Simulation summary

- tetragonal HfSiO₄ (space group I4₁/amd), arsenic at an interstitial site: G0W0 from r²SCAN + r²SCAN relaxation energies (remark: a lower state may be missing; an unsure finite-size correction; the host's gap may be too narrow; not converged with the cell's size; not checked against measurements) transition level above valence band (+5/+3) 2.17 eV, transition level above valence band (+3/+1) 3.94 eV
- monoclinic Al₇BN₈ (space group Cm), iron at an interstitial site, alloy with an ordered atomic arrangement: r²SCAN with HSE06 band edges (remark: a lower state may be missing; less sure for a partly filled d or f shell; an unsure finite-size correction; the host's gap may be too narrow) transition level above valence band (+3/+2) 0.44 eV, transition level below conduction band (+3/+2) 4.65 eV